Computed values

## lone Ru adatom at an A step (square microfacet) of Ru(0001), with Zn at every third step-edge site
transition-state theory on RPBE with PBEsol's prefactor results
remark: the same calculation in r2SCAN+rVV10 missed its lab check on barriers; the adatom is metastable, as it's lower once it enters or rearranges the surface; the added element's arrangement is assumed
rate per path of hopping on the terrace (25 °C): 0.098 s⁻¹
rate per path of hopping on the terrace (100 °C): 51 s⁻¹
rate per path of hopping on the terrace (250 °C): 64000 s⁻¹
rate per path of hopping on the terrace (400 °C): 3.4e+06 s⁻¹

## hydroxylated wurtzite ZnO(0001) with 5.6 bridging OH/nm², reaction O-H* + AlCl3 → O-AlCl2* + HCl (first ligand exchange), 1.08 nm² cell
r²SCAN+rVV10 results
remark: a more strongly bound state lies off this path; the polar slab has an unscreened field
zero-point correction to the adsorption energy before reaction: 0.10 eV

## isolated neutral Pt–Pb atom pair, lowest electronic state found, relative to the separate atoms
scalar-relativistic PBE0 results
remark: not checked against measurements
interaction energy (0.45 Å apart): 8287.4 eV
interaction energy (0.5 Å apart): 5765.9 eV
interaction energy (0.6 Å apart): 3031.5 eV
interaction energy (0.7 Å apart): 1712.8 eV
interaction energy (0.8 Å apart): 1009.1 eV
interaction energy (0.9 Å apart): 615.3 eV

## amorphous InGaZnO4 (a-InGaZnO4), Ga atom (neighbours O at 1.84, 1.84, 1.86 and 1.88 Å; nearest metal Ga at 2.98 Å; 2.39 Å from the defect) at interstitial H (charge +1; as a hydroxyl; nearest metals Ga at 2.4 Å, Zn at 2.5 Å, Zn at 2.7 Å, Zn at 2.8 Å and Ga at 2.9 Å)
DFT-r2SCAN results
remark: not checked against measurements; a learned potential made the glass; includes a lasting rearrangement of the glass; without the cell's charged background, about 0.2 eV higher per unit of positive charge; with the core hole its sign may differ
initial-state Ga 1s binding-energy shift (relative to its element's mean in the defect-free film): 0.34 eV
initial-state Ga 1s binding-energy shift (relative to the same atom without the defect): 0.45 eV